{"compound": "BSc₂", "space_group": "P3̄m1", "system": "using the Sc₂C cell parameters", "method": "optPBE-vdW", "remark": "without LO-TO splitting", "highest Γ-point phonon frequency [1/cm]": 532}
{"compound": "Hf₂NZn", "space_group": "R3̄m", "system": "-2.4% equibiaxial strain in (0001)", "method": "PET-OMat-S (machine-learned potential)", "remark": "without LO-TO splitting", "highest Γ-point phonon frequency [1/cm]": 549}
{"compound": "GaIn₂N₅Y₂", "space_group": "R3̄m", "method": "HSE06", "remark": "without LO-TO splitting", "highest Γ-point phonon frequency [1/cm]": 616}
{"compound": "F₆NaRu", "space_group": "R3̄", "system": "+1% equibiaxial strain in (0001)", "method": "PBEsol", "remark": "doubtful: it relaxed to a cell whose proportions differ from the given one's by over 8%; without LO-TO splitting", "highest Γ-point phonon frequency [1/cm]": 652}